Computed values

Crystal  Case  Method  Remark  Result
C dangling bond (backed by three Si, a C adatom over a second-layer C) with added NH2 near the interface of SiO2 on the polar faces of 4H-SiC  a-SiO₂, 0.4 Å from interface 1 with the Si-terminated (0001) face of 4H-SiC  HSE  one site in one model; the site was built around H, so may be tight; a lower structure may be missing; the passivant also bonds to other atoms; the defect moves or rebonds away from this site; not checked against measurements  binding energy (positive if bound) relative to a free NH2 radical (charge +1 before and after) 2.97 eV; binding energy (positive if bound) relative to a free NH2 radical (Fermi level at the VBM of 4H-SiC) 4.06 eV; binding energy (positive if bound) relative to a free NH2 radical (Fermi level at mid-gap of 4H-SiC) 2.97 eV
Si_2O≡Si• dangling bond with added NH₂, near the Al₂O₃/Si(001) interface  0.6 Å inside the Si from interface 2, where its bottom (001) surface meets Al₂O₃  r²SCAN  one site in one model; the site was built around H, so may be tight; a lower structure may be missing; the passivant also bonds to other atoms; not checked against measurements  binding energy (positive if bound) relative to a free NH2 radical (charge 0 before and after) 4.39 eV; binding energy (positive if bound) relative to a free NH2 radical (Fermi level at the VBM of Si) 4.39 eV; binding energy (positive if bound) relative to a free NH2 radical (Fermi level at mid-gap of Si) 4.29 eV; binding energy (positive if bound) relative to a free NH2 radical (Fermi level at the CBM of Si) 3.91 eV